{"formula": "the reaction AlH(N(CH3)2)2* → Al(N(CH3)2)2* + H* on Al/Rh-terminated RhAl(110)", "xc": "RPBE//rev-vdW-DF2", "remark": "the top lies below the separated reactants or products", "forward barrier Ea,fwd, referenced to the adsorbed reactant [eV]": 0.02, "transition-state energy relative to the gas-phase reactant [eV]": -1.84}
{"formula": "wurtzite GaN with Li on 12.5% of the cation sites and P on 12.5% of the cation sites", "case": "stress-free, one quasi-random Ga36Li6P6N48 cell, single domain", "xc": "r2SCAN+rVV10", "remark": "not checked against measurements", "piezoelectric tensor element e33 [C/m²]": 0.38, "piezoelectric tensor element e31 [C/m²]": -0.34, "piezoelectric tensor element e15 [C/m²]": -0.25, "substrate-clamped piezoelectric coefficient (e31,f) [C/m²]": -0.44}
{"formula": "(10-10)-oriented AlN whose outermost Al atoms each carry one NH₂ and whose outermost N atoms each carry one H", "case": "Al atom (in AlBr2; bonded to 2 Br, and to 3 N of the surface) of the adsorbed product of the step N-H* + AlBr3 → N-AlBr2* + HBr, coverage 1.08 per nm²", "xc": "HSE06 ΔSCF on r2SCAN+rVV10 geometries", "remark": "its lab check passed, but had no case like this; its calibration, in a metal, may not carry over; the product may have lower forms", "Al 2p3/2 core-level binding energy (CLBE, from the surface's pre-adsorption vacuum level, aligned to one measured peak) [eV]": 78.61}
{"formula": "hafnium nitride", "sg": "#225", "case": "Au impurity, rich limits set by the pure elements or spontaneous vacancies, ignoring other compounds", "xc": "DFT (r2SCAN)", "remark": "not checked against measurements", "Q_int (equilibrium, Hf-rich, from the most stable site) [eV]": 8.56, "Q_int (equilibrium, N-rich, from the most stable site) [eV]": 8.71}